Relaxed structures from a DFT study of Cu on Ge's site in Ge4SeS3 (P-1)

They can include metastable forms and reference structures, such as a clean host or a free molecule. Learned potentials proposed many of the starting structures, and made any amorphous part.

A periodic cell (1 Cu, 31 Ge, 24 S and 8 Se atoms, charge -3), relaxed in HSE06:
64
Lattice="2.3529 -11.3034 -0.0003 -11.5463 -0.0593 -0.0006 -3.515 2.8268 -10.6645" pbc="T T T"
Ge -6.826 -7.41 -9.544
Cu -1.155 -7.309 -9.462
Ge -2.286 -1.797 -9.531
Ge -4.494 -4.65 -9.41
Ge -10.335 -4.521 -9.354
Ge -8.123 -1.719 -9.442
Ge -11.431 0.953 -9.417
Ge -5.806 1.069 -9.395
S -3.481 -7.882 -9.166
S -9.2 -7.89 -9.1
S -12.652 -4.974 -9.146
S -6.885 -5.01 -9.114
S -4.633 -2.238 -9.109
S -13.853 0.597 -9.107
S -10.462 -2.127 -9.015
S -8.173 0.668 -9.018
S -3.94 -5.06 -7.084
S -5.18 0.637 -7.05
Se -6.366 -7.76 -7.023
Se -0.578 -7.781 -7.026
S -9.761 -5.015 -7.01
Se -7.542 -2.145 -6.978
Se -1.824 -2.11 -7.002
S -11.044 0.7 -7.031
Ge -3.814 -7.474 -6.844
Ge -1.564 -4.654 -6.829
Ge -7.398 -4.672 -6.735
Ge -5.037 -1.75 -6.734
Ge -2.825 1.072 -6.652
Ge -9.714 -7.411 -6.602
Ge -10.935 -1.683 -6.569
Ge -8.69 1.064 -6.604
Ge -9.834 -9.587 -4.127
Ge -7.646 -6.862 -4.061
Ge -1.813 -6.823 -4.09
Ge -5.269 -3.9 -3.958
Ge -3.003 -1.114 -4.002
Ge -4.074 -9.489 -3.916
Se -10.87 -6.438 -3.856
Ge -11.156 -3.873 -3.869
S -7.535 -9.178 -3.773
S -1.64 -9.22 -3.794
Se -5.137 -6.424 -3.78
Se -12.085 -0.775 -3.783
Se -6.422 -0.725 -3.766
S -2.914 -3.519 -3.673
Ge -9.014 -0.979 -3.743
S -8.79 -3.407 -3.64
S 1.218 -9.174 -1.765
S -2.217 -6.394 -1.713
S -8.061 -6.337 -1.679
S -4.351 -9.221 -1.616
S 0.015 -3.696 -1.573
S -5.813 -3.51 -1.625
S -3.465 -0.67 -1.647
Ge -1.169 -9.531 -1.43
Ge -10.416 -6.835 -1.367
Ge -8.205 -3.949 -1.354
Ge -4.546 -6.912 -1.315
Ge -2.287 -4.001 -1.336
Ge -5.826 -1.07 -1.333
S -9.169 -0.769 -1.325
Ge -11.352 -0.854 -0.353
Ge -7.184 -9.953 -0.284

A periodic cell (1 Cu, 31 Ge, 24 S and 8 Se atoms, charge +1), relaxed in DD-RSH-CAM with forces of up to 0.15 eV/Å left:
64
Lattice="2.3529 -11.3034 -0.0003 -11.5463 -0.0593 -0.0006 -3.515 2.8268 -10.6645" pbc="T T T"
Ge -6.83 -7.451 -9.443
Ge -10.272 -4.65 -9.362
Ge -4.463 -4.636 -9.366
Ge -13.728 -1.837 -9.401
Ge -7.98 -1.789 -9.404
Ge -11.452 1.013 -9.406
Ge -5.683 1.057 -9.38
S -3.585 -7.934 -9.09
Cu -1.547 -6.979 -9.066
S -6.851 -5.044 -9.06
S -12.604 -4.841 -9.079
S -10.315 -2.231 -9.052
S -4.54 -2.22 -9.064
S -13.802 0.587 -9.062
S -9.186 -7.904 -9.04
S -8.041 0.589 -9.018
S -10.903 0.588 -7.074
Se -6.369 -7.816 -6.962
Se -0.514 -7.807 -6.966
S -9.698 -5.09 -6.997
S -3.928 -5.056 -7.037
S -5.095 0.611 -7.035
Se -7.451 -2.184 -6.928
Se -1.724 -2.079 -6.924
Ge -9.632 -7.474 -6.688
Ge -3.853 -7.466 -6.742
Ge -7.336 -4.722 -6.694
Ge -1.555 -4.616 -6.73
Ge -10.745 -1.789 -6.704
Ge -4.935 -1.781 -6.71
Ge -8.565 0.977 -6.676
Ge -2.76 1.04 -6.718
Ge -9.905 -9.547 -4.005
Ge -4.167 -9.501 -3.977
Ge -7.701 -6.784 -3.978
Ge -1.947 -6.725 -3.981
Ge -11.096 -3.907 -4
Ge -5.33 -3.86 -4.003
Ge -8.883 -1.135 -3.974
Ge -3.102 -1.073 -4.013
S -7.546 -9.178 -3.662
Se -10.977 -6.429 -3.733
Se -5.187 -6.389 -3.745
S -2.972 -3.457 -3.658
Se -12.148 -0.761 -3.732
Se -6.385 -0.722 -3.717
S -1.825 -9.113 -3.636
S -8.731 -3.525 -3.644
S 1.114 -9.141 -1.668
S -3.521 -0.651 -1.657
S -4.67 -9.173 -1.625
S -8.091 -6.363 -1.613
S -2.331 -6.307 -1.609
S -5.82 -3.522 -1.63
S -0.056 -3.487 -1.627
S -9.274 -0.707 -1.617
Ge -7.049 -9.586 -1.297
Ge -1.251 -9.551 -1.298
Ge -10.465 -6.794 -1.252
Ge -8.192 -3.957 -1.305
Ge -2.425 -3.898 -1.299
Ge -4.695 -6.756 -1.244
Ge -11.647 -1.16 -1.235
Ge -5.867 -1.121 -1.248

A periodic cell (1 Cu, 31 Ge, 24 S and 8 Se atoms, charge +1), relaxed in DD-RSH-CAM:
64
Lattice="2.3529 -11.3034 -0.0003 -11.5463 -0.0593 -0.0006 -3.515 2.8268 -10.6645" pbc="T T T"
Ge -6.857 -7.45 -9.432
Ge -10.204 -4.633 -9.373
Ge -4.478 -4.632 -9.385
Ge -13.766 -1.795 -9.444
Ge -7.988 -1.789 -9.431
Ge -11.469 1.012 -9.385
Ge -5.692 0.969 -9.388
Cu -1.56 -6.994 -9.158
S -3.583 -7.989 -9.104
S -9.23 -7.884 -9.088
S -6.856 -5.019 -9.063
S -12.557 -4.863 -9.095
S -10.313 -2.232 -9.066
S -4.569 -2.223 -9.059
S -13.847 0.61 -9.095
S -8.062 0.583 -9.067
S -3.912 -5.068 -7.055
Se -0.629 -7.738 -7.041
S -9.698 -5.056 -7.035
Se -7.459 -2.186 -6.961
Se -1.725 -2.073 -6.96
S -10.907 0.582 -7.032
S -5.129 0.577 -7.041
Se -6.401 -7.821 -6.923
Ge -9.666 -7.452 -6.741
Ge -3.867 -7.483 -6.717
Ge -7.334 -4.714 -6.704
Ge -1.551 -4.608 -6.717
Ge -10.751 -1.792 -6.703
Ge -4.951 -1.797 -6.695
Ge -8.56 0.962 -6.69
Ge -2.795 1.054 -6.737
Ge -4.167 -9.496 -3.954
Ge -7.688 -6.785 -3.981
Ge -1.928 -6.733 -3.973
Ge -11.083 -3.905 -3.994
Ge -5.313 -3.866 -4.005
Ge -8.872 -1.13 -3.984
Ge -3.107 -1.078 -3.976
Ge -9.922 -9.524 -3.905
S -1.796 -9.126 -3.653
Se -10.946 -6.425 -3.722
Se -5.17 -6.387 -3.738
Se -12.147 -0.755 -3.716
Se -6.371 -0.727 -3.731
S -7.541 -9.179 -3.627
S -8.73 -3.519 -3.633
S -2.964 -3.47 -3.637
S -4.643 -9.178 -1.58
S -8.06 -6.34 -1.608
S -2.301 -6.306 -1.591
S -5.812 -3.522 -1.641
S -0.052 -3.495 -1.623
S -9.265 -0.718 -1.635
S -3.51 -0.661 -1.626
S 1.144 -9.144 -1.515
Ge -7.024 -9.598 -1.287
Ge -1.263 -9.544 -1.29
Ge -8.17 -3.944 -1.293
Ge -2.42 -3.905 -1.292
Ge -11.633 -1.163 -1.253
Ge -5.864 -1.116 -1.251
Ge -10.428 -6.775 -1.227
Ge -4.672 -6.755 -1.236

A periodic cell (1 Cu, 31 Ge, 24 S and 8 Se atoms, net moment 1 μB), relaxed in DD-RSH-CAM:
64
Lattice="2.3529 -11.3034 -0.0003 -11.5463 -0.0593 -0.0006 -3.515 2.8268 -10.6645" pbc="T T T"
Ge -6.874 -7.44 -9.432
Ge -10.23 -4.621 -9.371
Ge -4.513 -4.616 -9.387
Ge -8.013 -1.79 -9.415
Ge -2.251 -1.728 -9.432
Ge -11.478 1.015 -9.377
Ge -5.693 0.971 -9.372
S -3.589 -7.978 -9.101
S -9.242 -7.873 -9.083
Cu -1.568 -6.987 -9.137
S -6.893 -5.015 -9.077
S -12.587 -4.856 -9.102
S -10.362 -2.215 -9.082
S -4.621 -2.208 -9.08
S -13.869 0.637 -9.102
S -8.081 0.602 -9.081
S -3.935 -5.06 -7.051
Se -0.635 -7.732 -7.036
S -9.725 -5.047 -7.021
S -10.929 0.603 -7.026
S -5.15 0.599 -7.023
Se -6.413 -7.811 -6.925
Se -7.512 -2.164 -6.923
Se -1.777 -2.052 -6.93
Ge -3.884 -7.473 -6.72
Ge -9.67 -7.44 -6.737
Ge -7.36 -4.694 -6.706
Ge -1.576 -4.584 -6.719
Ge -10.79 -1.784 -6.715
Ge -4.991 -1.791 -6.705
Ge -8.569 0.965 -6.716
Ge -2.803 1.052 -6.749
Ge -4.142 -9.517 -3.959
Ge -7.677 -6.79 -3.968
Ge -1.912 -6.742 -3.961
Ge -11.071 -3.904 -3.964
Ge -5.3 -3.87 -3.975
Ge -8.839 -1.148 -3.992
Ge -3.073 -1.098 -3.983
Ge -9.9 -9.542 -3.912
Se -5.156 -6.404 -3.752
Se -6.328 -0.747 -3.753
S -1.777 -9.138 -3.651
Se -10.932 -6.436 -3.729
S -8.701 -3.544 -3.661
S -2.931 -3.498 -3.667
Se -12.101 -0.77 -3.732
S -7.523 -9.186 -3.627
S -4.626 -9.194 -1.587
S -8.052 -6.353 -1.603
S -2.288 -6.318 -1.588
S -5.775 -3.54 -1.609
S -0.013 -3.501 -1.589
S -9.217 -0.728 -1.628
S -3.463 -0.674 -1.619
S 1.162 -9.156 -1.526
Ge -7 -9.616 -1.287
Ge -1.236 -9.562 -1.294
Ge -8.163 -3.936 -1.308
Ge -2.411 -3.898 -1.305
Ge -11.597 -1.158 -1.256
Ge -5.829 -1.123 -1.26
Ge -10.423 -6.783 -1.236
Ge -4.663 -6.764 -1.249

A periodic cell (1 Cu, 31 Ge, 24 S and 8 Se atoms, charge -1), relaxed in DD-RSH-CAM with forces of up to 0.15 eV/Å left:
64
Lattice="2.3529 -11.3034 -0.0003 -11.5463 -0.0593 -0.0006 -3.515 2.8268 -10.6645" pbc="T T T"
Ge -6.878 -7.461 -9.411
Ge -10.323 -4.625 -9.392
Ge -4.505 -4.62 -9.375
Ge -8.037 -1.779 -9.426
Ge -2.248 -1.721 -9.425
Ge -11.493 1.027 -9.367
Ge -5.71 1.063 -9.384
S -3.609 -7.903 -9.176
S -12.662 -4.869 -9.169
S -9.249 -7.873 -9.051
S -6.9 -5.031 -9.093
S -10.388 -2.195 -9.089
S -4.621 -2.196 -9.094
S -13.87 0.639 -9.068
S -8.106 0.613 -9.084
Cu -1.51 -7.044 -8.895
S -3.955 -5.047 -7.055
S -9.767 -5.042 -7.032
S -10.946 0.615 -7.012
S -5.165 0.644 -7.028
Se -6.379 -7.799 -6.913
Se -7.525 -2.154 -6.936
Se -1.781 -2.085 -6.928
Se -0.54 -7.806 -6.798
Ge -3.842 -7.477 -6.834
Ge -1.569 -4.619 -6.825
Ge -9.619 -7.443 -6.678
Ge -7.402 -4.688 -6.739
Ge -10.806 -1.779 -6.726
Ge -5.008 -1.749 -6.735
Ge -8.577 0.977 -6.725
Ge -2.787 1.01 -6.682
Ge -9.9 -9.54 -3.973
Ge -4.123 -9.52 -3.967
Ge -7.661 -6.779 -3.975
Ge -1.861 -6.782 -4.009
Ge -11.072 -3.921 -3.964
Ge -5.285 -3.883 -3.982
Ge -8.849 -1.141 -3.981
Ge -3.077 -1.113 -3.993
Se -6.338 -0.75 -3.753
S -7.524 -9.174 -3.655
Se -10.901 -6.44 -3.702
Se -5.14 -6.408 -3.75
S -8.707 -3.535 -3.657
S -2.927 -3.509 -3.664
Se -12.112 -0.776 -3.75
S -1.763 -9.171 -3.634
S -4.631 -9.19 -1.603
S 1.175 -9.155 -1.619
S -8.036 -6.348 -1.596
S -2.283 -6.33 -1.611
S -5.774 -3.534 -1.613
S -0.015 -3.487 -1.596
S -9.235 -0.71 -1.622
S -3.46 -0.689 -1.621
Ge -7.012 -9.589 -1.3
Ge -1.195 -9.574 -1.268
Ge -8.16 -3.938 -1.302
Ge -2.403 -3.921 -1.302
Ge -11.624 -1.141 -1.252
Ge -5.826 -1.118 -1.258
Ge -10.401 -6.806 -1.195
Ge -4.646 -6.766 -1.248

A periodic cell (1 Cu, 31 Ge, 24 S and 8 Se atoms, charge -3), relaxed in DD-RSH-CAM:
64
Lattice="2.3529 -11.3034 -0.0003 -11.5463 -0.0593 -0.0006 -3.515 2.8268 -10.6645" pbc="T T T"
Ge -6.821 -7.414 -9.555
Cu -1.175 -7.293 -9.464
Ge -2.277 -1.805 -9.542
Ge -4.491 -4.649 -9.416
Ge -10.338 -4.511 -9.355
Ge -8.115 -1.726 -9.447
Ge -11.431 0.951 -9.427
Ge -5.812 1.071 -9.396
S -3.524 -7.887 -9.171
S -12.655 -4.929 -9.15
S -9.205 -7.892 -9.104
S -6.885 -5.013 -9.116
S -4.627 -2.236 -9.108
S -13.855 0.599 -9.108
S -10.454 -2.115 -9.017
S -8.181 0.659 -9.021
S -3.939 -5.066 -7.084
Se -6.396 -7.755 -7.007
Se -0.6 -7.758 -6.985
S -9.761 -5.013 -7.006
Se -7.551 -2.139 -6.962
Se -1.835 -2.075 -6.987
S -5.185 0.635 -7.046
S -11.049 0.7 -7.03
Ge -3.836 -7.485 -6.846
Ge -1.566 -4.626 -6.836
Ge -7.398 -4.671 -6.734
Ge -5.039 -1.752 -6.728
Ge -9.72 -7.409 -6.592
Ge -10.933 -1.681 -6.567
Ge -8.693 1.059 -6.61
Ge -2.833 1.085 -6.644
Ge -9.837 -9.586 -4.128
Ge -7.64 -6.868 -4.061
Ge -1.806 -6.83 -4.096
Ge -5.263 -3.904 -3.964
Ge -2.994 -1.118 -4.003
Ge -4.072 -9.494 -3.916
Se -10.854 -6.435 -3.855
Ge -11.144 -3.872 -3.868
S -7.538 -9.187 -3.769
S -1.643 -9.229 -3.79
Se -5.123 -6.431 -3.786
Ge -8.994 -0.993 -3.764
Se -12.065 -0.779 -3.786
Se -6.401 -0.733 -3.781
S -2.905 -3.527 -3.677
S -8.777 -3.417 -3.655
S 1.219 -9.174 -1.759
S -2.219 -6.395 -1.711
S -8.061 -6.327 -1.681
S -4.352 -9.223 -1.607
S 0.02 -3.697 -1.566
S -5.81 -3.51 -1.627
S -3.48 -0.675 -1.649
Ge -1.172 -9.532 -1.419
Ge -10.419 -6.829 -1.354
Ge -4.552 -6.908 -1.3
Ge -2.289 -3.998 -1.325
Ge -8.208 -3.937 -1.346
Ge -5.842 -1.069 -1.322
S -9.153 -0.789 -1.339
Ge -11.331 -0.886 -0.374
Ge -7.152 -9.974 -0.311

A periodic cell (32 Ge, 24 S and 8 Se atoms), relaxed in DD-RSH-CAM:
64
Lattice="2.3529 -11.3034 -0.0003 -11.5463 -0.0593 -0.0006 -3.515 2.8268 -10.6645" pbc="T T T"
Ge -6.867 -7.424 -9.431
Ge -1.098 -7.392 -9.421
Ge -10.298 -4.63 -9.364
Ge -4.519 -4.62 -9.369
Ge -8.046 -1.769 -9.421
Ge -2.271 -1.746 -9.417
Ge -11.478 1.015 -9.372
Ge -5.7 1.039 -9.366
S -9.237 -7.863 -9.074
S -3.462 -7.849 -9.071
S -12.687 -5.035 -9.071
S -6.913 -5.006 -9.074
S -10.415 -2.213 -9.069
S -4.639 -2.202 -9.072
S -13.867 0.617 -9.069
S -8.092 0.647 -9.07
S -9.765 -5.039 -7.014
S -3.986 -5.018 -7.016
S -10.946 0.613 -7.019
S -5.17 0.635 -7.013
Se -6.362 -7.797 -6.934
Se -0.587 -7.769 -6.933
Se -7.533 -2.146 -6.93
Se -1.762 -2.116 -6.928
Ge -9.619 -7.437 -6.704
Ge -3.845 -7.413 -6.702
Ge -7.395 -4.677 -6.704
Ge -1.617 -4.648 -6.703
Ge -10.797 -1.781 -6.697
Ge -5.017 -1.762 -6.7
Ge -8.578 0.978 -6.702
Ge -2.801 1.004 -6.702
Ge -9.898 -9.542 -3.955
Ge -7.656 -6.792 -3.956
Ge -1.892 -6.749 -3.973
Ge -4.126 -9.517 -3.941
Ge -11.08 -3.885 -3.945
Ge -5.295 -3.875 -3.946
Ge -8.865 -1.121 -3.946
Ge -3.082 -1.099 -3.949
S -1.745 -9.149 -3.662
Se -10.925 -6.422 -3.745
Se -5.148 -6.403 -3.715
Se -12.117 -0.764 -3.716
Se -6.349 -0.745 -3.73
S -7.525 -9.188 -3.628
S -8.713 -3.517 -3.643
S -2.932 -3.494 -3.634
S -4.583 -9.197 -1.568
S 1.165 -9.148 -1.587
S -8.059 -6.342 -1.591
S -2.27 -6.333 -1.591
S -5.783 -3.529 -1.584
S -0.006 -3.501 -1.576
S -9.243 -0.694 -1.571
S -3.473 -0.662 -1.583
Ge -6.982 -9.585 -1.279
Ge -1.24 -9.544 -1.308
Ge -10.43 -6.78 -1.251
Ge -8.174 -3.928 -1.292
Ge -2.389 -3.919 -1.285
Ge -4.632 -6.785 -1.221
Ge -11.609 -1.147 -1.225
Ge -5.84 -1.108 -1.237

A periodic cell (1 Cu, 31 Ge, 24 S and 8 Se atoms, charge -2, net moment 1 μB), relaxed in DD-RSH-CAM with forces of up to 0.14 eV/Å left:
64
Lattice="2.3529 -11.3034 -0.0003 -11.5463 -0.0593 -0.0006 -3.515 2.8268 -10.6645" pbc="T T T"
Cu -1.33 -7.163 -9.74
Ge -6.836 -7.437 -9.499
Ge -10.371 -4.599 -9.38
Ge -4.489 -4.632 -9.377
Ge -8.019 -1.781 -9.425
Ge -2.224 -1.755 -9.419
Ge -11.5 0.976 -9.421
Ge -5.723 1.091 -9.412
S -9.229 -7.884 -9.151
S -3.536 -7.882 -9.182
S -12.691 -4.904 -9.155
S -6.888 -5.018 -9.088
S -10.385 -2.189 -9.082
S -4.603 -2.212 -9.087
S -13.868 0.602 -9.078
S -8.102 0.611 -9.077
Se -0.612 -7.762 -7.138
S -3.944 -5.064 -7.058
S -5.171 0.642 -7.057
Se -6.379 -7.813 -6.976
S -9.789 -5.018 -7.033
S -10.955 0.632 -7.038
Se -7.509 -2.171 -6.933
Se -1.756 -2.103 -6.914
Ge -3.811 -7.491 -6.848
Ge -1.555 -4.671 -6.819
Ge -9.76 -7.416 -6.678
Ge -7.406 -4.715 -6.726
Ge -10.801 -1.756 -6.71
Ge -4.993 -1.739 -6.732
Ge -8.593 0.984 -6.713
Ge -2.802 1.087 -6.711
Ge -9.827 -9.506 -3.962
Ge -1.866 -6.776 -4.038
Ge -4.133 -9.485 -3.894
Ge -7.648 -6.899 -3.944
Ge -11.086 -3.859 -3.93
Ge -5.277 -3.903 -3.943
Ge -8.842 -1.087 -3.908
Ge -3.024 -1.09 -3.94
Se -10.902 -6.405 -3.787
S -1.72 -9.167 -3.716
Se -5.128 -6.436 -3.732
S -8.707 -3.503 -3.654
Se -6.318 -0.736 -3.75
S -2.913 -3.503 -3.637
Se -12.067 -0.734 -3.636
S -7.547 -9.195 -3.439
S -4.48 -9.222 -1.55
S 1.104 -9.094 -1.625
S -8.062 -6.336 -1.593
S -2.238 -6.335 -1.642
S -5.777 -3.538 -1.594
S 0.008 -3.521 -1.561
S -3.474 -0.644 -1.594
S -9.174 -0.853 -1.486
Ge -1.278 -9.496 -1.334
Ge -10.442 -6.748 -1.271
Ge -8.177 -3.941 -1.306
Ge -2.359 -3.935 -1.289
Ge -5.83 -1.108 -1.272
Ge -4.601 -6.866 -1.249
Ge -11.548 -1.071 -1.119
Ge -7.071 -9.923 -0.598
